Formula & Case & Theory & Remark & Result \\
\hline
Ga₂O₃ (amorphous) & O atom (bonded to 3 Ga; 3.23 Å from the defect) at interstitial H (charge -1; as H on metal; nearest metals Ga at 1.6 Å, Ga at 1.8 Å, Ga at 3.3 Å, Ga at 3.3 Å and Ga at 3.4 Å) & HSE06 on r²SCAN geometries & such values missed their lab check; a learned potential made the glass; usually not the lowest form at this charge & ¹⁷O quadrupole coupling C_Q (eQV_zz/h) 3.53 MHz \\
amorphous InGaZnO4 of low density (4.75 g/cm³) & O atom (bonded to 1 In, 1 Ga and 1 Zn; 3.38 Å from the defect) at interstitial H (charge -1; as a hydroxyl; nearest metals In at 2.5 Å, Zn at 2.7 Å, Zn at 2.7 Å, In at 3.6 Å and Ga at 3.6 Å) & LAK on r²SCAN geometries & such values missed their lab check; a learned potential made the glass; metals trap two of the electrons, and in HSE06 such forms are almost never as stable as charge +1 & ¹⁷O quadrupole coupling C_Q (eQV_zz/h) 5.41 MHz \\
amorphous Ga-Zn oxide (Ga:Zn = 2:1) & O atom (bonded to 2 Ga and 1 Zn; 3.15 Å from the defect) at an O vacancy holding one H (charge -1; as H on metal; the missing O was bonded to 3 Ga; nearest metals Ga at 1.2 Å, Ga at 1.8 Å, Ga at 2.8 Å, Ga at 2.9 Å and Zn at 3.5 Å) & LAK on r²SCAN geometries & such values missed their lab check; a learned potential made the glass; metals trap two of the electrons & ¹⁷O quadrupole coupling C_Q (eQV_zz/h) 5.00 MHz \\
amorphous 1:4:1 indium-gallium-zinc oxide & O atom (bonded to 1 In, 2 Ga and 1 Zn at 1.82 to 2.52 Å), pristine, quenched model 4 & r²SCAN with semicore states & such values missed their lab check; a learned potential made the glass; the sign means little, as η is near 1 & ¹⁷O quadrupole coupling C_Q (eQV_zz/h) 4.23 MHz \\
amorphous In-Zn mixed oxide with a molar In-to-Zn ratio of 1:5 & O atom (bonded to 2 In and 2 Zn at 1.93 to 2.30 Å), pristine, quenched model 6 & LAK on r²SCAN geometries & such values missed their lab check; a learned potential made the glass & ¹⁷O quadrupole coupling C_Q (eQV_zz/h) -2.40 MHz \\
amorphous 2:3:1 indium-gallium-zinc oxide & O atom (bonded to 1 In and 2 Ga at 1.84 to 2.29 Å), pristine, quenched model 7 & LAK on r²SCAN geometries & such values missed their lab check; a learned potential made the glass & ¹⁷O quadrupole coupling C_Q (eQV_zz/h) 5.22 MHz \\
amorphous Ga-Zn mixed oxide with a molar Ga-to-Zn ratio of 1:5 & O atom (bonded to 4 Zn; 2.91 Å from the defect) at an O vacancy holding one H (charge -1; as H on metal; the missing O was bonded to 5 Zn; nearest metals Zn at 2.0 Å, Zn at 2.0 Å, Zn at 2.2 Å, Zn at 2.4 Å and Zn at 2.5 Å) & HSE06 on r²SCAN geometries & such values missed their lab check; a learned potential made the glass; it may ionize in a larger cell; metals trap two of the electrons, and in HSE06 such forms are almost never as stable as charge +1; the sign means little, as η is near 1 & ¹⁷O quadrupole coupling C_Q (eQV_zz/h) -3.32 MHz \\
amorphous Ga-Zn mixed oxide with a molar Ga-to-Zn ratio of 5:1 & O atom (bonded to 3 Ga; 3.12 Å from the defect) at an O vacancy (charge 0; the missing O was bonded to 3 Ga and 1 Zn; nearest metals Ga at 1.6 Å, Ga at 1.8 Å, Ga at 2.1 Å, Zn at 2.7 Å and Ga at 3.5 Å) & LAK on r²SCAN geometries & such values missed their lab check; a learned potential made the glass & ¹⁷O quadrupole coupling C_Q (eQV_zz/h) 5.00 MHz \\
amorphous In-Ga mixed oxide with a molar In-to-Ga ratio of 1:1 & O atom (bonded to 2 In and 1 Ga; 2.80 Å from the defect) at an O vacancy with one H 4.3 Å away (charge -1; as H on metal; the missing O was bonded to 1 In and 2 Ga; the metals nearest to the vacant site are Ga at 1.6 Å, Ga at 1.7 Å, In at 1.8 Å, Ga at 2.7 Å and Ga at 4.2 Å) & HSE06 on r²SCAN geometries & such values missed their lab check; a learned potential made the glass; metals trap two of the electrons, and in HSE06 such forms are almost never as stable as charge +1 & ¹⁷O quadrupole coupling C_Q (eQV_zz/h) 3.65 MHz \\
amorphous 1:3:6 indium-gallium-zinc oxide & O atom (bonded to 1 Ga and 3 Zn; 2.77 Å from the defect) at an O vacancy holding two H (charge 0; as two H on metals; the missing O was bonded to 2 Ga and 1 Zn; nearest metals Ga at 1.8 Å, Ga at 1.9 Å, Zn at 2.5 Å, Ga at 2.6 Å and Zn at 3.2 Å) & r²SCAN & such values missed their lab check; a learned potential made the glass; the sign means little, as η is near 1 & ¹⁷O quadrupole coupling C_Q (eQV_zz/h) 3.61 MHz; quadrupolar asymmetry parameter ηQ 0.96 \\
amorphous Ga-Zn mixed oxide with a molar Ga-to-Zn ratio of 1:1 & O atom (bonded to 1 Ga and 3 Zn at 1.80 to 2.22 Å), pristine, quenched model 5 & r²SCAN with semicore states & such values missed their lab check; a learned potential made the glass & ¹⁷O quadrupole coupling C_Q (eQV_zz/h) -3.18 MHz \\
amorphous Ga-Zn mixed oxide with a molar Ga-to-Zn ratio of 1:2 & O atom (bonded to 4 Zn; 3.33 Å from the defect) at an O vacancy with one H 3.9 Å away (charge -1; as H on metal; the missing O was bonded to 4 Zn; the metals nearest to the vacant site are Zn at 1.6 Å, Zn at 1.8 Å, Zn at 1.9 Å, Zn at 2.1 Å and Zn at 2.9 Å) & LAK on r²SCAN geometries & such values missed their lab check; a learned potential made the glass; it may ionize in a larger cell; metals trap two of the electrons, and in HSE06 such forms are almost never as stable as charge +1 & ¹⁷O quadrupole coupling C_Q (eQV_zz/h) 1.73 MHz \\
amorphous 3:2:1 indium-gallium-zinc oxide & O atom (bonded to 1 In, 1 Ga and 1 Zn; 3.02 Å from the defect) at an O vacancy holding one H (charge -1; as H on metal; the missing O was bonded to 2 In, 1 Ga and 1 Zn; nearest metals Ga at 1.6 Å, In at 2.1 Å, In at 2.2 Å, Zn at 2.9 Å and Zn at 3.0 Å) & LAK on r²SCAN geometries & such values missed their lab check; a learned potential made the glass; it may ionize in a larger cell; metals trap two of the electrons, and in HSE06 such forms are almost never as stable as charge +1 & ¹⁷O quadrupole coupling C_Q (eQV_zz/h) 3.93 MHz \\
amorphous In-Ga-Zn oxide (In:Ga:Zn = 2:1:1) & O atom (bonded to 1 In and 2 Ga; 2.70 Å from the defect) at an O vacancy holding one H (charge +1; as H on metal; the missing O was bonded to 3 In; nearest metals In at 1.9 Å, In at 2.1 Å, In at 2.3 Å, In at 3.1 Å and Ga at 3.3 Å) & HSE06 on r²SCAN geometries & such values missed their lab check; a learned potential made the glass & ¹⁷O quadrupole coupling C_Q (eQV_zz/h) 3.46 MHz \\
amorphous In-Zn mixed oxide with a molar In-to-Zn ratio of 5:1 & O atom (neighbours In at 2.12 Å (which has 5 O), In at 2.13 Å (5 O), Zn at 2.21 Å (5 O), In at 2.36 Å (6 O); 2.03 Å from the defect) at an O vacancy holding one H (charge +1; as H on metal; the missing O was bonded to 4 In; nearest metals In at 2.0 Å, In at 2.3 Å, In at 2.5 Å, In at 2.9 Å and Zn at 3.4 Å) & r²SCAN & such values missed their lab check; a learned potential made the glass & ¹⁷O quadrupole coupling C_Q (eQV_zz/h) 3.30 MHz; quadrupolar asymmetry parameter ηQ 0.81 \\
amorphous In-Zn mixed oxide with a molar In-to-Zn ratio of 1:2 & O atom (bonded to 2 In and 2 Zn; 3.81 Å from the defect) at interstitial H (charge +1; as a hydroxyl; nearest metals Zn at 2.4 Å, Zn at 2.5 Å, Zn at 2.5 Å, In at 2.6 Å and Zn at 2.6 Å) & HSE06 on r²SCAN geometries & such values missed their lab check; a learned potential made the glass & ¹⁷O quadrupole coupling C_Q (eQV_zz/h) 1.85 MHz \\